DFT (PBEsol) gives the (11-20) surface of KMnSbI6 (P312) (11.3 Å film) an electron affinity of 4.12 eV.
DFT (r2SCAN) predicts that P substituting for O in rutile SnO2 (P42/mnm) (6.25% P) has a lattice constant a of 4.867 Å, a lattice constant c of 3.251 Å, a mean distance from the doped site to its 3 nearest neighbours of 2.376 Å and a change in volume per atom of 6.133 %.
DFT (r2SCAN) gives MgPb$_4$S$_4$Se (Imm2, no. 44) an electron effective mass of 0.23 electron masses.
DFT (r2SCAN) predicts that trirutile-type nickel tantalate (001) (d$_{slab}$ = 13.5 Å) has an electron affinity of 5.22 eV.